AM05 predicts that monoclinic CdKFBrCl [Pm, no. 6] (Pm atomic arrangement with 43% mixed pairs) (remark: doubtful: it includes the strain energy of another functional's geometry) has an energy relative to the Pm order with 57% unlike pairs of 0.628 meV/atom.